DFT results

Crystal  Case  Method  Remark  Result
MgZnO2 in space group Pmc2₁ with 3.12% Sb substitution on the Mg sublattice, 6.6×10²⁰ cm⁻³  ordered alloy, periodic array of neutral dopants, at the undoped r2SCAN lattice, no spin-orbit coupling  TASK on r2SCAN geometries  not checked against measurements  Fermi level above the conduction band edge (undoped host with as many electrons in jellium) 0.691 eV
R3m InGaZnO4 with H substituted for 1% of the O atoms (4.9×10²⁰ cm⁻³)  crystal with Ga and Zn in separate layers, periodic array of neutral dopants, site beside 1 Ga and 3 Zn, at the undoped r2SCAN lattice, no spin-orbit coupling  TASK on r2SCAN geometries  not checked against measurements  Fermi level above the conduction band edge 0.661 eV
Zn2SnO4 (P4122) with substitutional In_Zn on 3.12% of Zn sites, 7.7×10²⁰ /cm³  periodic array of neutral dopants, site beside 6 O, at the undoped r2SCAN lattice, site symmetry 2, no spin-orbit coupling  r²SCAN  not checked against measurements; another form is close in energy, and other methods may prefer it  Fermi level above the conduction band edge (undoped host with as many electrons in rigid bands) 0.966 eV; density of states at the Fermi level (undoped host with as many electrons in rigid bands) 1.5e+21 per eV per cm³